Calculated properties

clean W(110) surface, reaction Hf(NMe2)4 → Hf(NMe2)3* + NMe2* (Hf(NMe2)4 = tetrakis(dimethylamido)hafnium) at a full inhibitor layer of diethyl sulfide (bound by Et2S → C2H5S* + C2H5*; 2.7 per nm²), A = 1.48 nm² per cell by r2SCAN+rVV10 (remark: the inhibitors move aside, over an unknown barrier) -> Bader net atomic charge of the reacting W at the saddle point 0.34 e, Bader net atomic charge of the reacting Hf at the saddle point 2.36 e, Bader net atomic charge of the reacting N at the saddle point -1.17 e